Calculated properties

Crystal, Space group, Method, Result
Mg2CuZnO4, "Amm2, No. 38", MACE-MPA-0 (machine-learned potential), cell volume per atom 13 Å³ per atom
TlGaAs2, "P4/mmm, No. 123", PBEsol, cell volume per atom 21 Å³ per atom
AgInGe2O6, "R-3, No. 148", SCAN, computed lowest direct band-gap energy E_dir 1.436 eV
ordered Ba0.25Sr0.75CrO3, "P1, No. 1", PBE+U, maximum local spin moment 2.080 Bohr magnetons